Computed values

We ran r2SCAN+rVV10 on HgCdTe2(100) [zincblende (110)]/lanthanum gallate (100) and found that its ideal work of separation is 0.616 J/m2, its shortest interatomic distance across the interface is 2.22 Å and its interface dipole is 0.0638 eV.
We ran r2SCAN+rVV10 on potassium hexachlorostannate (110)/barium stannate (110) and found that its ideal work of separation is 0.812 J/m2, its shortest interatomic distance across the interface is 1.98 Å and its interface dipole is -0.367 eV.
When Ba4Sb2O(001)/AlGa3N4(010) [wurtzite (11-20)] is calculated with r2SCAN+rVV10, the ideal work of separation is 0.929 J/m2, the shortest interatomic distance across the interface is 2.74 Å and the interface dipole is -0.571 eV.
We ran r2SCAN+rVV10 on indium niobate (110)/lithium chloride (100), fit 2 and found that its ideal work of separation is 0.686 J/m2, its shortest interatomic distance across the interface is 1.88 Å and its interface dipole is -0.717 eV.
When platinum(100)/YZn(100), fit 2 is calculated with r2SCAN+rVV10, the ideal work of separation is 5.06 J/m2, the shortest interatomic distance across the interface is 2.54 Å and the contact potential V_c is 2.63 eV.
We ran r2SCAN+rVV10 on the rhodium(111)/magnesium fluoride (110) (rutile structure) interface (remark: this method failed a lab check: a work of adhesion's change between two substrates) and found that its ideal work of separation is 0.640 J/m2, its W_adh (upper limit 2 × metal surface energy) is 0.644 J/m2 and its contact angle θ is 139 deg.
We ran r2SCAN+rVV10 on cesium tellurium chloride (100)/lithium chloride (100) and found that its ideal work of separation is 0.174 J/m2, its shortest interatomic distance across the interface is 2.54 Å and its interface dipole is -0.453 eV.
When the nickel(001)/niobium pentoxide (100) (B-type pentoxide structure) interface is calculated with r2SCAN+rVV10 (remark: this method failed a lab check: a work of adhesion's change between two substrates), the ideal work of separation is 1.47 J/m2, the W_adh (upper limit 2 × metal surface energy) is 1.47 J/m2 and the contact angle θ is 120 deg.
We ran r2SCAN+rVV10 on Cmcm VB(010) on Fm-3m CaF2(110), fit 2 (remark: this method failed a lab check: work of separation) and found that its ideal work of separation is 1.00 J/m2.
We ran r2SCAN+rVV10 on lithium(100)/calcium(100) and found that its ideal work of separation is 0.867 J/m2, its shortest interatomic distance across the interface is 3.05 Å and its contact potential V_c is 0.142 eV.
We ran r2SCAN+rVV10 on magnesium fluoride (100)/calcium titanate (001) and found that its ideal work of separation is 1.75 J/m2, its shortest interatomic distance across the interface is 2.01 Å and its interface dipole is 1.41 eV.
When indium(110)/magnesium titanate (01-12), fit 3 is calculated with r2SCAN+rVV10 (remark: this method failed a lab check: work of separation), the ideal work of separation is 0.547 J/m2.
When dinickel silicide (101)/palladium diarsenide (111) is calculated with r2SCAN+rVV10, the ideal work of separation is 2.63 J/m2, the shortest interatomic distance across the interface is 2.28 Å and the contact potential V_c is 0.451 eV.
We ran r2SCAN+rVV10 on P6/mmm AlB2(10-12) on Pm-3m ZrIr3(100) and found that its ideal work of separation is 5.39 J/m2, its shortest interatomic distance across the interface is 2.15 Å and its contact potential V_c is -1.22 eV.
We ran r2SCAN+rVV10 on copper(111)/Mg2PN3(100) (remark: this method failed a lab check: work of separation) and found that its ideal work of separation is 1.29 J/m2.
When strontium carbonate (001)/SnF3(111) is calculated with r2SCAN+rVV10, the ideal work of separation is 0.818 J/m2, the shortest interatomic distance across the interface is 2.21 Å and the interface dipole is -1.50 eV.